Computed values

We ran r2SCAN+rVV10 on O-covered InP(110) at a coverage of 12.2 O atoms/nm², starting from the clean surface (A = 1.47 nm² per surface cell) (remark: a rebuilt layer, which a real surface needn't reach; from a provisional projection) and found that its mean ICOHP of the intact back bonds to P before the modification (surface In bonded to 1 O of the added atoms) is -4.41 eV and its mean ICOHP of the intact back bonds to P after the modification (surface In bonded to 1 O of the added atoms) is -4.61 eV.